First-principles data

an O vacancy near the interface of amorphous Al2O3 on monolayer MoS2, 4.4 Å into the amorphous Al2O3 from interface 1, at a site bonded to 3 Al
functional: HSE06+D3(BJ)
remark: one site in one model; this method missed its lab check
isotropic HFCC (27Al) of the atom with the largest spin population, charge state +1: 396.3 MHz